r2SCAN+U predicts that Nb2NiMg2O8 (C2/c, no. 15) has a rms displacement along one axis at 0 K (Mg) of 0.050 Å, a rms displacement along one axis at 0 K (Ni) of 0.040 Å, a rms displacement along one axis at 0 K (Nb) of 0.032 Å and a rms displacement along one axis at 0 K (O) of 0.054 Å.